Calculated properties

- trigonal Al₂GaP₂As (P3m1, #156): WC calculated E_g 1.3 eV
- cubic PbTiSr₂O₆ (Fm3̄m, #225): r2SCAN minimum optical phonon frequency ω_min at the Γ point (imaginary modes negative) -167.7 cm-1, average high-frequency dielectric constant 5.029, directionally averaged long-wavelength refractive index 2.243, double refraction (n_e − n_o) 0.000
- monoclinic Pt₃TeS₅ (Cm, #8), uniaxially strained by -3% along [010]: r2SCAN calculated E_g 0.2 eV
- tetragonal Ni₂Co (I4/mmm, #139), under biaxial strain of +0.5% in the (001) plane: PBEsol+DMFT max. long-lived d moment (PM state) 1.115 Bohr magnetons, largest instantaneous d-electron local moment 1.700 Bohr magnetons, quasiparticle mass renormalization 2.503
- Rh3PtAl4 (Pmmm), at 1.5 GPa: MACE-MPA-0 (machine-learned potential) volume 14 Å^3/atom
- monoclinic HgCu₂SiSeTe₃ (Cm, #8): HSE06 volume 27 Å^3/atom
- tetragonal ZnBeO₂ (I4̄2d, #122), (100) in-plane biaxial strain of +1.5%, no out-of-plane cell relaxation: HSE06+BSE n_BSE(589 nm) 1.972
- tetragonal perovskite NbKO₃, uniaxially strained by -1% along [001]: DD-r²SCANH calculated E_g 3.5 eV